PBEsol, harmonic run on TlAlF4 (C2/c) finished: lowest Γ-point optical phonon frequency (PBEsol, negative if imaginary) = 22 cm^-1, ω_max(Γ) (PBEsol, no NAC) = 639 cm^-1, min ωph(q) over cell-doubling q (PBEsol, < 0 if imaginary) = 7 cm^-1, most negative imaginary-mode wavenumber calculated with the PBEsol functional (0 if none) = 0 cm^-1, upper edge of the PBEsol phonon spectrum = 746 cm^-1, PBEsol mean phonon frequency ⟨ω⟩ = 282 cm^-1
PBEsol, harmonic run on Pb2MgF6 (I4/mmm) finished: lowest Γ-point optical phonon frequency (PBEsol, negative if imaginary) = -53 cm^-1, ω_max(Γ) (PBEsol, no NAC) = 551 cm^-1, min ωph(q) over cell-doubling q (PBEsol, < 0 if imaginary) = -97 cm^-1, most negative imaginary-mode wavenumber calculated with the PBEsol functional (0 if none) = -98 cm^-1, upper edge of the PBEsol phonon spectrum = 577 cm^-1